Q: What does GGA-PBEsol give for Ti6InSn (space group Pmm2)?
A: The ΔH_f is -0.26 eV atom⁻¹.

Task: estimate the r2SCAN+rVV10 result for MgCdCu3Ga (space group P63mc) (remark: doubtful: it includes the strain energy of another functional's geometry).
Answer: ΔH_f -0.18 eV atom⁻¹

Task: estimate the GGA-PBEsol result for Cr2Pd2AgAu3 (space group Fmmm).
Answer: ΔH_f 0.03 eV atom⁻¹

Q: What does RPA@r2SCAN give for MgTaRuIr (space group F-43m)?
A: The ΔH_f is -0.58 eV atom⁻¹.

Task: estimate the HSE result for Fe3Co3Pt2 (space group Fmmm) (remark: doubtful: it includes the strain energy of another functional's geometry).
Answer: ΔH_f -0.34 eV atom⁻¹

Q: What does GGA-PBEsol give for NbRhPtPd (space group P4mm)?
A: The ΔH_f is -0.35 eV atom⁻¹.

Task: estimate the r²SCAN result for Ag2CdGeSe3Te (space group Cm).
Answer: ΔH_f -0.32 eV atom⁻¹

Q: What does GGA-PBEsol give for Cr2TaWN4 (space group P3)?
A: The ΔH_f is -0.60 eV atom⁻¹.

Task: estimate the PET-MAD-S 1.6 (machine-learned potential) result for BaSrCd2Zn2N4 (space group Amm2).
Answer: ΔH_f -0.09 eV atom⁻¹

Task: estimate the GGA-PBEsol result for IrGe2 (space group Fm-3m).
Answer: ΔH_f -0.27 eV atom⁻¹

Q: What does GGA-PBEsol give for Zr4PtGa (space group I422)?
A: The ΔH_f is -0.63 eV atom⁻¹.

Q: What does GGA-PBEsol give for HfWCSi (space group R3m)?
A: The ΔH_f is -0.37 eV atom⁻¹.

Q: What does GGA-PBEsol give for Rb3SiTe3 (space group C2/m)?
A: The ΔH_f is -0.80 eV atom⁻¹.

Task: estimate the HSE result for RuPtP (space group F-43m) (remark: doubtful: it includes the strain energy of another functional's geometry).
Answer: ΔH_f -0.66 eV atom⁻¹

Q: What does MS-B86bl give for ZrVS4 (space group P-3m1) (remark: doubtful: it includes the strain energy of another functional's geometry)?
A: The ΔH_f is -1.08 eV atom⁻¹.

Task: estimate the MS0 result for SnGePb10 (space group P3m1).
Answer: ΔH_f 0.16 eV atom⁻¹

Q: What does RPA@r2SCAN give for Mg2Al (space group C2/c)?
A: The ΔH_f is 0.01 eV atom⁻¹.

Task: estimate the r2SCAN+rVV10 result for NiPdSn2S6 (space group Cm).
Answer: ΔH_f -0.45 eV atom⁻¹

Q: What does GGA-PBEsol give for FeCSi (space group C2/m) (FM ordering)?
A: The ΔH_f is 0.17 eV atom⁻¹.

Task: estimate the r²SCAN result for Ni5PbAs (space group P4/mmm).
Answer: ΔH_f -0.02 eV atom⁻¹

Q: What does GGA-PBEsol give for Y6As2Sb3Bi (space group C2/m)?
A: The ΔH_f is -1.26 eV atom⁻¹.

Q: What does SevenNet-0 (machine-learned potential) give for Pt3CuAl3 (space group R3m)?
A: The ΔH_f is -0.36 eV atom⁻¹.

Task: estimate the GGA-PBEsol result for Cd4SSe3 (space group Cmmm).
Answer: ΔH_f -0.48 eV atom⁻¹

Q: What does PET-OMAD-S (machine-learned potential) give for SnGe3C6 (space group I-4m2)?
A: The ΔH_f is 0.85 eV atom⁻¹.

Q: What does SevenNet-l3i5+D3(BJ) (machine-learned potential) give for BaPb2P2O8 (space group R3m)?
A: The ΔH_f is -2.30 eV atom⁻¹.

Task: estimate the DFT-LDA result for InB6Sb7 (space group R3).
Answer: ΔH_f 0.41 eV atom⁻¹

Q: What does r2SCAN+D3(BJ) give for C24H20ClNO2Se2 (space group P-1)?
A: The ΔH_f is -0.09 eV atom⁻¹.

Q: What does HSE give for BaSrRu2Rh4In8 (space group P2/m)?
A: The ΔH_f is -0.42 eV atom⁻¹.

Q: What does mBEEF give for InCu5Sn2 (space group Pmm2) (remark: doubtful: it includes the strain energy of another functional's geometry)?
A: The ΔH_f is 0.05 eV atom⁻¹.

Task: estimate the GGA-PBEsol result for Ta4Co3Ir3Al6 (space group Fmm2) (Fmm2-type order, 75% pairs of dissimilar atoms).
Answer: ΔH_f -0.34 eV atom⁻¹

Task: estimate the r2SCAN+rVV10 result for ScTiNi (space group Pnma).
Answer: ΔH_f -0.37 eV atom⁻¹

Task: estimate the SevenNet-0 (machine-learned potential) result for RbHfBr3 (space group P6_3/mmc).
Answer: ΔH_f -1.38 eV atom⁻¹